First-principles data

## Mo at the Σ5 [001] symmetric tilt grain boundary with (310) boundary plane in fcc Rh, boundary loaded with 1.09 solute atoms per nm²
DFT-r2SCAN results
remark: this method missed its lab check
energy change on moving the solute from its most stable bulk Rh site to the most stable segregation site (negative if bound): -0.21 eV